We ran HSE06-D3(BJ)//r²SCAN+rVV10 on the etch step (*Si)3Si(CH3) + H2O(g) → (*Si)3Si(OH) + CH4(g) (H2O replacing CH3) on Si(111), with one CH3 on each top Si atom (1.15 nm² cell) (remark: not checked against measurements) and found that its initial-state adsorption energy E_ads (negative values indicate binding) is -0.10 eV, its reaction energy at infinite separation of both reactants and products is -0.81 eV, its reaction energy to the adsorbed products, referenced to the separated reactants, excluding desorption is -0.94 eV and its desorption energy of the gaseous reaction product is 0.13 eV. When the ligand transfer O* + NbF5 → O-NbF4* + F*, which hands F to a top Si atom (originally bonded to 4 O) on a-SiO2 with 1.4 free OH/nm² (1.45 nm² cell) is calculated with ωB97M-V//r²SCAN+rVV10 (remark: not checked against measurements; one patch of a glass that a learned potential made; the site is in a strained three-membered ring; the surface is metastable, as it has a lower form), the initial-state adsorption energy E_ads (negative values indicate binding) is -1.22 eV, the ΔE from the separated reactants to the product is -1.57 eV and the energy of reaction at the most stable site found, referenced to the separated reactants is -2.35 eV.